compound; system; functional; remark; result
layered hexagonal (held flat) GaN with Sc on 25% of the cation sites; clamped to the wurtzite phase's (0001) plane at +2% biaxial strain, one quasi-random Ga36Sc12N48 cell; r2SCAN; not checked against measurements; "unit-cell parameter a 3.339 Å; c-axis lattice parameter 4.761 Å"
cubic AlP; F(P), charge state +2, F relaxed off-center; r2SCAN; -; off-centre shift of fluorine relative to the lattice site 0.84 Å